harmonic transition-state theory on optB88-vdW//rev-vdW-DF2 predicts that the reaction Ru(C2H5)Cp(CO)2* → Ru(C2H5)Cp(CO)* + CO* on Ru(10-15) precovered with 4.1 C2H5 per nm² (1.69 nm² cell) (remark: the same calculation in rev-vdW-DF2 missed its lab check on clean surfaces' barriers; any barrier to entering the layer is left out; may be too fast, as any rise to the separated fragments isn't counted) has a log10 of the reaction probability per collision from the gas (300 °C, if the layer doesn't block it) of 0.0.
harmonic transition-state theory on r2SCAN+rVV10//rev-vdW-DF2 gives the reaction Mo(N(CH3)2)4* → Mo(N(CH3)2)3* + N(CH3)2* on Mo(110) precovered with 5.7 CH3 per nm² (1.75 nm² cell) (remark: the same calculation in rev-vdW-DF2 missed its lab check on clean surfaces' barriers; any barrier to entering the layer is left out; may be too fast, as any rise to the separated fragments isn't counted) a log10 of the reaction probability per collision from the gas (300 °C, if the layer doesn't block it) of -7.7.
harmonic transition-state theory on r2SCAN+rVV10//rev-vdW-DF2 predicts that the elementary step CH₃OH* → CH₃O* + H* on CO-covered Rh(211) with 9.4 preadsorbed CO per nm² (simulation cell of 1.07 nm² in the surface plane) (remark: the same calculation in rev-vdW-DF2 missed its lab check on clean surfaces' barriers; the layer rearranges into a higher form than its reference, and a lower one may exist; any barrier to entering the layer is left out; the slab's lower magnetic state isn't used) has a log10 of the reaction probability per collision from the gas (300 °C, if the layer doesn't block it) of -3.5.
harmonic transition-state theory on optB88-vdW//rev-vdW-DF2 gives splitting of Ir(CH₂CHCH₂)(CO)₃* into Ir(CO)₃* and CH₂CHCH₂* on the (211) face of iridium with preadsorbed oxygen at 7.7 × 10¹⁴ cm⁻² (simulation cell of 1.82 nm² in the surface plane) (remark: the same calculation in rev-vdW-DF2 missed its lab check on clean surfaces' barriers; the barrier may be too high, as the path starts above the reactants' lowest state; a lower path may have been missed; may be too fast, as any rise to the separated fragments isn't counted) a log10 of the reaction probability per collision from the gas (300 °C, if the layer doesn't block it) of 0.0.